DFT results

r²SCAN gives rhombohedral Cu2 Ru1 Y4 Zn1 in No. 166 a bare Drude plasma energy of 4.34 eV, a lowest unscreened intraband plasma energy over electric-field directions of 4.28 eV, an energy of the lowest-lying plasmon of 12.52 eV, a Q_LSP (−ε′/ε″) at 633 nm of 0.09, a solar absorptance of an opaque sample of 43 % and a luminous transmittance T_lum for a 10 nm thin film of 35 %.
r²SCAN gives rhombohedral Al1 Be2 F8 Rb1 in No. 166 a volume per atom of 14.2 Å3/atom.
r2SCAN+rVV10 gives monoclinic C6H10N2S2 in No. 15 a Vzz(N) of -6.27 ×10²¹ V/m², an asymmetry parameter η of the N EFG tensor of 0.05, a modulus of the nitrogen nuclear quadrupole coupling e²Qq/h of 3.10 MHz, a maximum nitrogen nuclear quadrupole resonance (NQR) frequency of 2.36 MHz, a Vzz(S) of -20.8 ×10²¹ V/m² and an asymmetry parameter η of the S EFG tensor of 0.84.
HSE gives monoclinic Br4 Cl2 K2 Mn1 in No. 12 a calculated energy gap of 1.21 eV.
r²SCAN gives tetragonal Ag1 Pd1 V3 in No. 107 a V–V nearest-neighbor distance of 2.55 Å, a nearest-neighbour bond length d(V–Pd) of 2.63 Å and a nearest-neighbour bond length d(V–Ag) of 2.79 Å.
r2SCAN+U+rVV10 gives CoBrF in C2/m a Vzz(Co) of 7.73 ×10²¹ V/m², an asymmetry parameter η of the Co EFG tensor of 0.28, a modulus of the cobalt nuclear quadrupole coupling e²Qq/h of 78.5 MHz, a maximum cobalt nuclear quadrupole resonance (NQR) frequency of 16.7 MHz, a Vzz(Br) of -5.39 ×10²¹ V/m² and an asymmetry parameter η of the Br EFG tensor of 0.54.
r²SCAN gives trigonal Ag2 Gd1 Ho1 O4 in No. 164 a me* of 0.63 m_0.
r2SCAN+U gives monoclinic Co1 O6 Rh1 Y2 in No. 14 a hole effective mass at 13° from the normal to the ab plane of 2.9 m_0, an effective hole mass parallel to b of 3.8 m_0 and a valence-band hole effective mass at an angle of 13° to a of 4.8 m_0.